## (0001) Ba₃SrNb₂O₉ surface in P6₃/m, No. 176, terminated by a half-occupied layer of Sr over 3 O, from the bulk band edges
r2SCAN results
electron affinity: -0.51 eV

## (11̄0) C₅H₁₆Cl₂MgO₉P₂ surface in P1̄, No. 2, terminated by H (out of H₂O₃) over 2 H (out of H₃Cl), H (out of HO), C (out of CHP₂O), H (out of H₂O), C (out of CH), 2 H (out of H₂O₂), C (out of CH), H (out of 3 H), CO, 2 H (out of 3 H), H (out of CH), 2 O (out of H₂O₂), H (out of CH), HO (out of H₂O), HP₂O (out of CHP₂O), HOCl (out of H₄OCl), HO₃ (out of H₂O₃) and CCl, from the bulk band edges
r2SCAN+rVV10 results
electron affinity: 1.33 eV

## (101) Pd₂US₄ surface in I4₁/a, No. 88, terminated by S over S and US, from the bulk band edges
r2SCAN results
electron affinity: 5.31 eV

## (001) Sr₂YbSbO₆ surface in P2₁/c, No. 14, terminated by 2 O over YbSb, from the bulk band edges
r2SCAN results
electron affinity: 4.44 eV